Computed values

* Y6Cu5Ag in Cmmm: DFT (r2SCAN) interband ε2 (0.5 eV) 48, interband ε2 (0.75 eV) 49, interband ε2 (1 eV) 33, interband ε2 (1.25 eV) 13, interband ε2 (1.5 eV) 6.8, interband ε2 (2 eV) 5.4